Calculated properties

Within transition-state theory on r2SCAN+rVV10 (no better than guessing on published processes), the initial uptake of tetrakis(dimethylamido)hafnium after the inhibitor butyl(dimethylamino)dimethylsilane (100 Pa; a full layer wherever it stays) on clean W(110) vs. a-Si3N4 bearing 4.3 NH2/nm² and 4.3 NH/nm² (precursor at 10 Pa) (remark: this method missed its lab check on sticking probabilities; first steps on ideal surfaces, not a film's selectivity; one patch of a glass that a learned potential made; the slab has a lower form; this approach missed its lab check on selectivity; uptake on W(110) may be too high) is found to have a log10 of the ratio of the uptake rate on W(110) to that on Si3N4 at 150 °C of -15.7, a log10 of the ratio of the uptake rate on W(110) to that on Si3N4 at 250 °C of -13.0 and a log10 of the ratio of the uptake rate on W(110) to that on Si3N4 at 350 °C of -11.0.